## LiMnIrO6 [P-31c]
PBEsol results
remark: doubtful
heat of formation: -1.20 eV per atom

## Hg4MgSe4Te [Imm2]
PET-OMat-S+D3(BJ) (machine-learned potential) results
incompressibility: 45 GPa

## Hf1 Mn2 Zn3 [P4/mmm]
PBEsol results
net magnetization: 0.00 μB/atom

## Ca3 Ga3 Ge2 Pd1 [P-62m], +3% biaxial strain in (0001), no Poisson relaxation
v2-sregTM results
average DOS within approximately ±0.2 eV of the Fermi level: 0.323 states/eV per atom

## TaCr4Al3 [P4/mmm]
rVV10 results
calculated bandgap energy: 0.00 eV

## Au1 Bi1 Eu1 [P6_3/mmc], same cell size and shape as EuCuBi
r²SCAN results
remark: doubtful: the average over energy may be far from the value at the Fermi level itself, and can even change the other way
average DOS within approximately ±0.2 eV of the Fermi level: 0.625 states/eV per atom
spin polarisation of the electronic states near the Fermi level: 94.99 %

## cesium hexachlorotantalate(V) [F-43m]
r²SCAN results
Voigt-Reuss-Hill Poisson ratio ν_VRH: 0.328
polycrystalline longitudinal sound velocity: 1.770 km/s
transverse sound velocity vt of the polycrystalline aggregate: 0.896 km/s
θD from elastic constants: 91.59 K

## Co6 Ir1 Ru1 [Pmm2]
PBEsol+DMFT results
largest screened d-shell local moment in the paramagnetic phase: 0.765 μ_B
largest unscreened (instantaneous) d-shell local moment: 1.627 μ_B
quasiparticle mass enhancement 1/Z: 1.987

## Mo2 S1 Se3 [P3m1]
LDA results
heat of formation: -0.82 eV per atom

## N2 Sc8 Si3 Sn1 [Amm2]
r²SCAN results
average DOS within approximately ±0.4 eV of the Fermi level: 0.645 states/eV per atom

## Ga4 O12 Sc1 Y3 [Pm], same cell size and shape as Y3ScAl4O12
HSE06 results
incompressibility: 279 GPa

## Sn5S2SeTe2 [R-3m], +0.8% biaxial strain in the (0001) plane
r²SCAN results
volume per atom: 28.2 Å³/atom